{"compound": "α-cristobalite SiO2(101) surface with 4.9 Si-H groups per nm²", "system": "reaction Si-H* + BuSH → Si-SBu* + H2 (BuSH = butanethiol), supercell area of 1.63 nm²", "method": "ωB97M-V//r²SCAN+rVV10", "remark": "r2SCAN+rVV10 missed its lab check on barriers", "reaction barrier from the adsorbed state [eV]": 2.25, "transition-state energy referenced to the reactants at infinite separation [eV]": 1.78}
{"compound": "Cl-covered Si(001)-2×1, strained by +1.5% in its plane", "system": "reaction GeH4(g) + Cl* → H* + GeH3Cl(g) (exchange with a surface group; the two bonds swap partners) at a surface Si atom, surface supercell of 2.44 nm²", "method": "RPBE//r²SCAN+rVV10", "remark": "not checked against measurements", "energy barrier measured from the adsorbed state [eV]": 2.04, "apparent barrier referenced to separated reactants [eV]": 2.13, "ΔE‡_rev (adsorbed products) [eV]": 1.20, "overall reaction barrier, maximum energy rise from any state to a subsequent state, including product desorption [eV]": 2.13}